First-principles data

Task: estimate the r2SCAN meta-GGA result for CeHf7O16 [P-1].
Answer: O 2p orbital occupancy per atom 4.9 and occupied O 2p band centre relative to the VBM -2.29 eV

Q: What does r2SCAN meta-GGA give for CaIrF5 [C2/c]?
A: The Ir 5d orbital occupancy per atom is 6.9, the occupied Ir 5d band centre relative to the VBM is -2.12 eV, the F 2p orbital occupancy per atom is 5.7 and the occupied F 2p band centre relative to the VBM is -5.35 eV.

Task: estimate the r²SCAN+U+rVV10 result for FeBr2·4H2O [P21/c].
Answer: Br 4p orbital occupancy per atom 5.6 and occupied Br 4p band centre relative to the VBM -1.98 eV

Task: estimate the r²SCAN+rVV10 result for La2YP3 [I4/mmm, No. 139].
Answer: La 5d orbital occupancy per atom 2.0, La 4f orbital occupancy per atom 0.2, mean energy of the filled lanthanum 4f states measured from the Fermi level -1.26 eV, Y 4d orbital occupancy per atom 1.8, P 3p orbital occupancy per atom 4.0 and mean energy of the filled phosphorus 3p states measured from the Fermi level -1.69 eV

Q: What does r2SCAN meta-GGA give for Ta6Mo5Si [Immm, No. 71]?
A: The Ta 5d orbital occupancy per atom is 3.9, the mean energy of the filled tantalum 5d states measured from the Fermi level is -2.30 eV, the Mo 4d orbital occupancy per atom is 5.3, the mean energy of the filled molybdenum 4d states measured from the Fermi level is -2.16 eV, the Si 3p orbital occupancy per atom is 2.9 and the mean energy of the filled silicon 3p states measured from the Fermi level is -3.94 eV.

Task: estimate the r²SCAN+rVV10 result for C12H8CuN2O4 [C2/c].
Answer: C 2p orbital occupancy per atom 2.6, occupied C 2p band centre relative to the VBM -5.53 eV, O 2p orbital occupancy per atom 4.7 and occupied O 2p band centre relative to the VBM -3.48 eV

Task: estimate the r²SCAN+rVV10 result for Cs2PbBr2Cl4 [I4/mmm].
Answer: Cs 5p orbital occupancy per atom 6.0, occupied Cs 5p band centre relative to the VBM -6.06 eV, Pb 6s orbital occupancy per atom 1.3, occupied Pb 6s band centre relative to the VBM -7.71 eV, Pb 6p orbital occupancy per atom 1.7 and Br 4p orbital occupancy per atom 5.4

Q: What does r²SCAN+rVV10 give for KNaPaTe3 [P21/m]?
A: The K 3p orbital occupancy per atom is 6.0, the occupied K 3p band centre relative to the VBM is -14.25 eV, the Pa 6d orbital occupancy per atom is 2.5, the Pa 5f orbital occupancy per atom is 1.8, the occupied Pa 5f band centre relative to the VBM is -0.68 eV and the Te 5s orbital occupancy per atom is 1.7.

Q: What does r2SCAN meta-GGA give for ZrNiAl2 [Pnma, No. 62]?
A: The Zr 4d orbital occupancy per atom is 3.1, the mean energy of the filled zirconium 4d states measured from the Fermi level is -2.16 eV, the Ni 3d orbital occupancy per atom is 8.9, the mean energy of the filled nickel 3d states measured from the Fermi level is -2.45 eV, the Al 3p orbital occupancy per atom is 2.4 and the mean energy of the filled aluminum 3p states measured from the Fermi level is -3.34 eV.

Q: What does r2SCAN meta-GGA give for Pd2InGa2 [P-3m1]?
A: The Pd 4d orbital occupancy per atom is 9.3, the mean energy of the filled palladium 4d states measured from the Fermi level is -3.64 eV, the In 5s orbital occupancy per atom is 1.0, the mean energy of the filled indium 5s states measured from the Fermi level is -6.27 eV, the In 5p orbital occupancy per atom is 1.9 and the mean energy of the filled indium 5p states measured from the Fermi level is -3.93 eV.

Q: What does r²SCAN+rVV10 give for LiGaBr3 [P2_1/m, No. 11]?
A: The Ga 4s orbital occupancy per atom is 1.1, the occupied Ga 4s band centre relative to the VBM is -5.93 eV, the Ga 4p orbital occupancy per atom is 1.7, the Br 4p orbital occupancy per atom is 5.4 and the occupied Br 4p band centre relative to the VBM is -1.90 eV.

Q: What does r2SCAN meta-GGA give for K3Na2RhF9 [C2/m, No. 12]?
A: The K 3p orbital occupancy per atom is 6.0, the occupied K 3p band centre relative to the VBM is -10.79 eV, the Rh 4d orbital occupancy per atom is 6.6, the occupied Rh 4d band centre relative to the VBM is -3.56 eV, the F 2p orbital occupancy per atom is 5.7 and the occupied F 2p band centre relative to the VBM is -2.69 eV.

Task: estimate the r²SCAN+rVV10 result for C32H40Cl4N2Pd [P-1, No. 2].
Answer: C 2p orbital occupancy per atom 2.9, occupied C 2p band centre relative to the VBM -4.99 eV, Cl 3p orbital occupancy per atom 5.5 and occupied Cl 3p band centre relative to the VBM -1.84 eV

Task: estimate the r2SCAN meta-GGA result for Sr3Sc2Si3O12 [Ia-3d].
Answer: Sc 3d orbital occupancy per atom 1.2, occupied Sc 3d band centre relative to the VBM -2.54 eV, Si 3p orbital occupancy per atom 0.9, occupied Si 3p band centre relative to the VBM -3.64 eV, O 2p orbital occupancy per atom 5.2 and occupied O 2p band centre relative to the VBM -1.95 eV

Task: estimate the r2SCAN meta-GGA result for V4Mo3Cr2 [C2/m, No. 12].
Answer: V 3d orbital occupancy per atom 3.9, mean energy of the filled vanadium 3d states measured from the Fermi level -1.63 eV, Mo 4d orbital occupancy per atom 5.3, mean energy of the filled molybdenum 4d states measured from the Fermi level -2.43 eV, Cr 3d orbital occupancy per atom 5.2 and mean energy of the filled chromium 3d states measured from the Fermi level -1.73 eV

Q: What does r2SCAN meta-GGA give for Li2Cu2ZrS4 [C2/m, No. 12]?
A: The Cu 3d orbital occupancy per atom is 9.7, the occupied Cu 3d band centre relative to the VBM is -2.38 eV, the Zr 4d orbital occupancy per atom is 2.7, the S 3p orbital occupancy per atom is 4.9 and the occupied S 3p band centre relative to the VBM is -3.69 eV.

Q: What does r2SCAN meta-GGA give for Ag2ZnSn [P4/mmm, No. 123]?
A: The Sn 5p orbital occupancy per atom is 2.8 and the mean energy of the filled tin 5p states measured from the Fermi level is -3.61 eV.

Task: estimate the r²SCAN+rVV10 result for ThSnI6 [P-31c].
Answer: Th 6d orbital occupancy per atom 2.3, Th 5f orbital occupancy per atom 0.6, occupied Th 5f band centre relative to the VBM -1.48 eV, Sn 5s orbital occupancy per atom 1.9, occupied Sn 5s band centre relative to the VBM -5.61 eV and Sn 5p orbital occupancy per atom 1.6

Q: What does r2SCAN meta-GGA give for YNb4N6 [Cmcm, No. 63]?
A: The Y 4d orbital occupancy per atom is 1.4, the mean energy of the filled yttrium 4d states measured from the Fermi level is -4.40 eV, the Nb 4d orbital occupancy per atom is 3.2, the mean energy of the filled niobium 4d states measured from the Fermi level is -4.40 eV, the N 2p orbital occupancy per atom is 4.1 and the mean energy of the filled nitrogen 2p states measured from the Fermi level is -4.74 eV.

Task: estimate the r²SCAN+rVV10 result for C30H16CuN6O2 [P-1, No. 2].
Answer: Cu 3d orbital occupancy per atom 9.3, occupied Cu 3d band centre relative to the VBM -2.81 eV, C 2p orbital occupancy per atom 2.6, occupied C 2p band centre relative to the VBM -5.64 eV, O 2p orbital occupancy per atom 4.7 and occupied O 2p band centre relative to the VBM -4.17 eV

Task: estimate the r²SCAN+U result for CrW3(PO4)6 [P1, No. 1].
Answer: Cr 3d orbital occupancy per atom 4.0, occupied Cr 3d band centre relative to the VBM -2.89 eV, W 5d orbital occupancy per atom 3.2, occupied W 5d band centre relative to the VBM -5.72 eV, P 3p orbital occupancy per atom 1.0 and occupied P 3p band centre relative to the VBM -6.96 eV

Task: estimate the r²SCAN+rVV10 result for Ba2TeS [R3m].
Answer: Ba 5p orbital occupancy per atom 6.0, occupied Ba 5p band centre relative to the VBM -12.55 eV, Te 5s orbital occupancy per atom 1.9, occupied Te 5s band centre relative to the VBM -9.14 eV, Te 5p orbital occupancy per atom 5.4 and occupied Te 5p band centre relative to the VBM -0.81 eV

Q: What does r2SCAN meta-GGA give for Sr2IrGe2 [C2/m, No. 12]?
A: The Ir 5d orbital occupancy per atom is 8.3, the mean energy of the filled iridium 5d states measured from the Fermi level is -2.61 eV, the Ge 4s orbital occupancy per atom is 1.6, the mean energy of the filled germanium 4s states measured from the Fermi level is -8.46 eV, the Ge 4p orbital occupancy per atom is 3.3 and the mean energy of the filled germanium 4p states measured from the Fermi level is -2.41 eV.

Q: What does r2SCAN meta-GGA give for LaAu3Si2 [C2/m, No. 12]?
A: The La 5d orbital occupancy per atom is 2.2, the mean energy of the filled lanthanum 5d states measured from the Fermi level is -2.84 eV, the La 4f orbital occupancy per atom is 0.2, the mean energy of the filled lanthanum 4f states measured from the Fermi level is -2.17 eV, the Au 5d orbital occupancy per atom is 9.6 and the mean energy of the filled gold 5d states measured from the Fermi level is -5.12 eV.